Calculated properties

Formula & Symmetry & Functional & Result & experimental value \\
\hline
monoclinic Pt2ScSi2 & C2/m & DFT (r2SCAN) & volume per atom 16.5 Å³ per atom & - \\
orthorhombic Ba2Pt3 & Cmce & DFT (r2SCAN) & Ba 5p orbital occupancy per atom 6.0; normalized first moment of the occupied Ba 5p projected density of states about E_F -13.91 eV; Pt 5d orbital occupancy per atom 9.3; normalized first moment of the occupied Pt 5d projected density of states about E_F -3.00 eV & - \\
YIn3Cl6 & P21/c & r2SCAN+rVV10 & average QTAIM atomic volume of Y 13.8 Å³; average QTAIM atomic volume of In 30.0 Å³; average QTAIM atomic volume of Cl 32.2 Å³ & - \\
Sr2RhAuIn4 & Amm2 & DFT (r2SCAN) & L* (CIELAB colour) 76; CIELAB a* 2; b* -3; C*_ab 4 & - \\
YPd5Al & P4/mmm & DFT (r2SCAN) & imaginary dielectric function ε_2 (interband only) at 3 eV 15; imaginary dielectric function ε_2 (interband only) at 5 eV 7.1 & - \\
orthorhombic GaLa3Si2 & Pnma & DFT (r2SCAN) & orbital-resolved DOS at E_F for La 5d (eV⁻¹ per La atom) 0.74; orbital-resolved DOS at E_F for La 4f (eV⁻¹ per La atom) 0.055; orbital-resolved DOS at E_F for Ga 4s (eV⁻¹ per Ga atom) 0.049; orbital-resolved DOS at E_F for Ga 4p (eV⁻¹ per Ga atom) 0.14; orbital-resolved DOS at E_F for Si 3p (eV⁻¹ per Si atom) 0.18 & - \\
orthorhombic Ga2IrLa6 & Amm2 & DFT (r2SCAN) & La 5d orbital occupancy per atom 2.2; normalized first moment of the occupied La 5d projected density of states about E_F -1.44 eV; La 4f orbital occupancy per atom 0.1; normalized first moment of the occupied La 4f projected density of states about E_F -1.16 eV; Ir 5d orbital occupancy per atom 7.9; normalized first moment of the occupied Ir 5d projected density of states about E_F -2.62 eV & - \\
monoclinic Li5MoO5 & C2/m & r2SCAN+U & computed E_gap 1.24 eV & - \\
tetragonal AlAuZr2 & P4/mmm & DFT (r2SCAN) & Zr–Al nearest-neighbor distance 2.98 angstrom; Zr–Au nearest-neighbor distance 2.99 angstrom & - \\
monoclinic lithium rubidium molybdate & Cc & DFT (r2SCAN) & single-crystal elastic constant C44 15.0 GPa; single-crystal elastic constant C55 16.3 GPa; single-crystal elastic constant C66 12.3 GPa; single-crystal elastic constant C15 -4.4 GPa; single-crystal elastic constant C25 -1.0 GPa; single-crystal elastic constant C35 -4.8 GPa & - \\
orthorhombic Al5BO9 & Cmc2_1 & DFT (r2SCAN) & electron effective mass along the c axis 0.48 m₀; electron effective mass along b 0.50 m₀; electron effective mass along a 0.52 m₀ & - \\
trigonal Cl6PbU & P-31c & r2SCAN+U & B/G ratio 2.05; compressional wave velocity 2.46 km s⁻¹; transverse wave speed c_T 1.34 km s⁻¹; v_m 1.49 km s⁻¹; Debye temperature θ_D 141 K; lower limit of lattice thermal conductivity 0.29 W m⁻¹ K⁻¹ & - \\
tetragonal AgCdF6In & P4_2nm & hybrid DFT (HSE06) & computed E_gap 2.98 eV & - \\
CaSi2B2O8 & Pnma & DFT (r2SCAN) & G 68.9 GPa; tensile modulus 171 GPa; Poisson's ratio 0.24; D_calc 2.99 g cm⁻³; K 109 GPa; A_U 0.34 & shear modulus 64.2 GPa (danburite, single crystal, 298 K, isotropic average), density 3 g/cm³ (danburite, 298 K, specific gravity), bulk modulus 113.6 GPa (danburite, single crystal, 298 K, pressure derivative fixed at 4, single-crystal X-ray diffraction) \\
orthorhombic Mg5Rh6Zn & Immm & DFT (r2SCAN) & volume per atom 14.5 Å³ per atom & - \\
Ca3Ni6RuB2 & R-3m & DFT (r2SCAN) & reflectivity (450 nm) 50 %; reflectivity (550 nm) 52 %; reflectivity (633 nm) 60 %; reflectivity (650 nm) 61 % & - \\